Computed values

With r²SCAN+rVV10, from the optical spectrum, we obtain for Na3Sn2Bi (P4/mmm) a free-carrier plasma frequency ω_p of 7.45 eV.
With r²SCAN, from the optical spectrum, we obtain for RbBa3Bi4O12 (R-3c) a free-carrier plasma frequency ω_p of 3.69 eV.
With PBEsol, from the optical spectrum, we obtain for MgPd4PtSe (P4/mmm) (wavelength: 633, thickness: 10) a free-carrier plasma frequency ω_p of 3.17 eV.
Calculations on K5Sb4 (C2/m) with r²SCAN+rVV10, from the optical spectrum yield a free-carrier plasma frequency ω_p of 1.21 eV.
With r²SCAN, from the optical spectrum, we obtain for RbAu (rubidium auride) (P63/mmc) a free-carrier plasma frequency ω_p of 3.73 eV.
Calculations on V3PN (Cmcm) with r²SCAN+rVV10, from the optical spectrum yield a free-carrier plasma frequency ω_p of 3.64 eV.
Calculations on TlTe2 (I4/mmm) (wavelength: 633, thickness: 10) with r²SCAN+rVV10, from the optical spectrum yield a free-carrier plasma frequency ω_p of 6.83 eV.
Calculations on Ca2Pt2In (C2/c) with r²SCAN, from the optical spectrum yield a free-carrier plasma frequency ω_p of 2.84 eV.
With r²SCAN, from the optical spectrum, we obtain for Y2Ni2Ga7Ge (I4mm) a free-carrier plasma frequency ω_p of 4.51 eV.
With PBE, from the optical spectrum, we obtain for LiGa3 (I4/mmm) (wavelength: 250, thickness: 10) a free-carrier plasma frequency ω_p of 7.93 eV.
Calculations on NaRh2P2 (Amm2) with r²SCAN, from the optical spectrum yield a free-carrier plasma frequency ω_p of 3.56 eV.
Calculations on C11b rhenium disilicide with r²SCAN, from the optical spectrum yield a free-carrier plasma frequency ω_p of 6.41 eV.
Calculations on Ag3S8 (R-3) with r²SCAN, from the optical spectrum yield a free-carrier plasma frequency ω_p of 4.15 eV.
Calculations on ZrNiAl (P-62m) (wavelength: 633, thickness: 10) with r²SCAN, from the optical spectrum yield a free-carrier plasma frequency ω_p of 2.92 eV.
With r²SCAN+rVV10, from the optical spectrum, we obtain for Nb5B8Cl2 (Immm) (wavelength: 633, thickness: 10) a free-carrier plasma frequency ω_p of 4.75 eV.
With r²SCAN+rVV10, from the optical spectrum, we obtain for PtCuIn3Sn (R3m) a free-carrier plasma frequency ω_p of 6.89 eV.
With r²SCAN, from the optical spectrum, we obtain for SrHf3S6 (C2/m) a free-carrier plasma frequency ω_p of 3.57 eV.
Calculations on ZrI (P4/nmm) with r²SCAN+rVV10, from the optical spectrum yield a free-carrier plasma frequency ω_p of 3.12 eV.
With r²SCAN, from the optical spectrum, we obtain for ordered Na0.5Li2.5Sn (R3m) a free-carrier plasma frequency ω_p of 4.43 eV.
Calculations on TlCu4Te4 (C2/m) with r²SCAN+rVV10, from the optical spectrum yield a free-carrier plasma frequency ω_p of 3.83 eV.
Calculations on ThAl2 (P63/mmc) (wavelength: 200, thickness: 10) with r²SCAN, from the optical spectrum yield a free-carrier plasma frequency ω_p of 3.18 eV.
Calculations on Y3Al2 (P4/mbm) (wavelength: 633, thickness: 10) with PBEsol, from the optical spectrum yield a free-carrier plasma frequency ω_p of 2.53 eV.
Calculations on LiCu3S8 (C2/m) with r²SCAN, from the optical spectrum yield a free-carrier plasma frequency ω_p of 4.07 eV.
With r²SCAN+rVV10, from the optical spectrum, we obtain for Na4BaTe2 (R-3m) a free-carrier plasma frequency ω_p of 1.54 eV.